First-principles data

Compound, Space group, Theory, Shear modulus (Hill average) [GPa], Young's modulus (Hill average) [GPa], Elastic constant C11 [GPa], Elastic constant C12 [GPa], Elastic constant C13 [GPa], Elastic constant C33 [GPa]
Ti2GaSn, I-4m2, PET-OMat-S (machine-learned potential), 57.12, 145.5, 175.5, 125.2, 37.67, 215.2